Calculated properties

compound; system; method; remark; result
clean rutile TiO2(110) slab; ordered monolayer of the carboxylic acid C19H38O2 (R-COOH → RCOO* + H*, R = octadecyl, H* on a surface anion); BEEF-vdW on rev-vdW-DF2 geometries; "this kind of calculation missed its lab check; sensitive to the slab's thickness; at one density or more, not every molecule is bonded to the surface; at one density or more, protons moved, so the layer isn't quite the equation's product"; packing density with the lowest energy per molecule among 2.61, 3.49 and 5.23 2.61 molecules/nm²
clean monoclinic ZrO2(001); ordered monolayer of the sulfonic acid C12H26O3S (R-SO3H → RSO3* + H*, R = dodecyl, H* on a surface anion); optB88-vdW on rev-vdW-DF2 geometries; "this kind of calculation missed its lab check; at one density or more, includes a rearrangement of the surface"; packing density with the lower energy per molecule (2.48 vs. 3.73) 3.73 molecules/nm²
unfunctionalized RuO2(110); ordered monolayer of the thiol C12H26S (R-SH → RS* + H*, R = dodecyl, H* on a surface anion); rev-vdW-DF2; "this kind of calculation missed its lab check; r2SCAN+rVV10's magnetism here may be an artefact; at one density or more, a packing that reacted further is lower, so the layer may not last; at one density or more, without spin, though the layer may be magnetic"; packing density with the lowest energy per molecule among 2.55, 3.4 and 5.1 2.55 molecules/nm²
unfunctionalized AlN(10-10); ordered monolayer of the phosphonic acid C4H11O3P (R-PO(OH)2 → RPO3H* + H*, R = butyl, H* on a surface anion); optB88-vdW on rev-vdW-DF2 geometries; "this kind of calculation missed its lab check; at one density or more, protons moved, so the layer isn't quite the equation's product; at one density or more, the molecules pull a cation off the surface, and may etch it"; packing density with the lowest energy per molecule among 2.59, 3.24 and 4.32 3.24 molecules/nm²
hydroxylated rutile SnO2(110), with 4.7 terminal OH and 4.7 bridging OH per nm²; ordered monolayer of the silanetriol C18H40O3Si (O-H* + R-Si(OH)3 → O-Si(OH)2R* + H2O, R = octadecyl); BEEF-vdW on rev-vdW-DF2 geometries; "this kind of calculation missed its lab check; sensitive to the slab's thickness; the silanes aren't cross-linked"; packing density with the lower energy per molecule (3.11 vs. 4.66) 3.11 molecules/nm²
unfunctionalized RuAl(110); ordered monolayer of the alcohol C10H5F17O (R-OH → RO* + ½ H2, R = 1H,1H,2H,2H-perfluorodecyl); BEEF-vdW on rev-vdW-DF2 geometries; "this kind of calculation missed its lab check; r2SCAN+rVV10's magnetism here may be an artefact"; packing density with the lowest energy per molecule among 2.28, 2.66 and 3.19 3.19 molecules/nm²
bare TiN(100); ordered monolayer of the phosphonic acid C6H2F5O3P (R-PO(OH)2 → RPO3H* + ½ H2, R = pentafluorophenyl); rev-vdW-DF2; this kind of calculation missed its lab check; packing density with the lowest energy per molecule among 2.8, 3.2 and 3.74 3.20 molecules/nm²
clean monoclinic HfO2(001); ordered monolayer of the phosphonic acid C6H6F9O3P (R-PO(OH)2 → RPO3H* + H*, R = 1H,1H,2H,2H-perfluorohexyl, H* on a surface anion); optB88-vdW on rev-vdW-DF2 geometries; "this kind of calculation missed its lab check; at one density or more, protons moved, so the layer isn't quite the equation's product; at one density or more, includes a rearrangement of the surface"; packing density with the lowest energy per molecule among 1.9, 2.53 and 3.79 1.90 molecules/nm²